At the r²SCAN level, Cu2CrGaO4 (C2/m) (remark: doubtful) shows a harmonic mean of the directional hole effective masses of 1.564 m_e.
According to LAK, SrSbBiO6 (P312) has a harmonic mean of the directional hole effective masses of 3.786 m_e.
According to r²SCAN, Mg2PbSnSe4 (Pmm2) has a harmonic mean of the directional hole effective masses of 0.351 m_e.
At the r²SCAN level, ordered Rb2Sr2As0.5P0.5Bi (I4mm) (remark: doubtful) shows a harmonic mean of the directional hole effective masses of 0.941 m_e.
According to r2SCAN+D3(BJ), MgSiAs2 (Pna21) has a harmonic mean of the directional hole effective masses of 0.345 m_e.
According to LDA, NaAg2ScCl6 (R-3) (remark: doubtful) has a harmonic mean of the directional hole effective masses of 1.851 m_e.
According to PBEsol, HfZrTiO6 (P3m1) has a harmonic mean of the directional hole effective masses of 3.245 m_e.
According to EV93, ordered Zn0.5Cd0.5AlGaO4 (C2/m) (remark: doubtful) has a harmonic mean of the directional hole effective masses of 1.619 m_e.
According to r2SCAN+D3(BJ)+SOC, ordered Sc0.375In0.375Ga0.25N (P2/m) (remark: doubtful) has a harmonic mean of the directional hole effective masses of 0.492 m_e.
According to r²SCAN, CrIn2SbO8 (Cmmm) has a harmonic mean of the directional hole effective masses of 1.822 m_e and a largest atomic spin magnetic moment of 1.077 μ_B.
According to r2SCAN+D3(BJ)-ATM, RbCa2O6At (R-3) (remark: doubtful) has a harmonic mean of the directional hole effective masses of 4.469 m_e.
At the r²SCAN level, TiAuIn (F-43m) shows a harmonic mean of the directional hole effective masses of 0.933 m_e, a polycrystalline shear modulus in the Voigt-Reuss-Hill approximation of 46.32 GPa, an E_Hill of 122.9 GPa, a single-crystal elastic constant C11 of 163.6 GPa and a single-crystal elastic constant C12 of 95.81 GPa.
According to r2SCAN+D4, ordered K0.75Rb0.25F (Cmmm) (remark: doubtful) has a harmonic mean of the directional hole effective masses of 3.187 m_e.
According to PBEsol, Al2B3P4As (R3m) (remark: doubtful: the gap is so narrow that the bands may be inverted) has a harmonic mean of the directional hole effective masses of 0.398 m_e.
According to LDA, Rb2LuGaBr5Cl (P1) (remark: doubtful) has a harmonic mean of the directional hole effective masses of 0.725 m_e.
According to WC, Sc2AlN3 (C2/m) (remark: doubtful: the gap is so narrow that the bands may be inverted) has a harmonic mean of the directional hole effective masses of 0.408 m_e.
At the GFN1-xTB (tight binding) level, TiSi3C4 (P-4m2) shows a harmonic mean of the directional hole effective masses of 1.223 m_e, a polycrystalline shear modulus in the Voigt-Reuss-Hill approximation of 85.69 GPa, an E_Hill of 222.7 GPa, a single-crystal elastic constant C11 of 362.7 GPa and a single-crystal elastic constant C12 of 75.32 GPa.
According to HSE06, CsBaN3O6 (R3) (remark: doubtful) has a harmonic mean of the directional hole effective masses of 3.106 m_e.
According to HISS, NaInTiF6 (P312) (remark: doubtful) has a harmonic mean of the directional hole effective masses of 1.967 m_e.
According to LDA, ordered AlP0.5As0.25Sb0.25 (P-42m) has a harmonic mean of the directional hole effective masses of 0.254 m_e.
According to LDA, KNa2YCl6 (R3) (remark: doubtful) has a harmonic mean of the directional hole effective masses of 5.463 m_e.
According to PBEsol, KLi2Sb (Amm2) (remark: doubtful) has a harmonic mean of the directional hole effective masses of 0.414 m_e.
According to PBEsol, K3AgCl4 (Cmmm) (remark: doubtful) has a harmonic mean of the directional hole effective masses of 4.200 m_e.
According to PBEsol, MgBe3Se4 (P63mc) has a harmonic mean of the directional hole effective masses of 0.497 m_e, a polycrystalline shear modulus in the Voigt-Reuss-Hill approximation of 33.87 GPa, an E_Hill of 87.29 GPa, a single-crystal elastic constant C11 of 113.4 GPa, a single-crystal elastic constant C12 of 48.19 GPa and a single-crystal elastic constant C13 of 40.30 GPa.